Within rev-vdW-DF2, the cyclic adsorbate cyclo[CCCH2CH2CHCHCH2CH2] on a Ru(0001) slab (remark: this method missed its lab check) is found to have a formation energy relative to CH4(g) and H2(g) of 6.08 eV.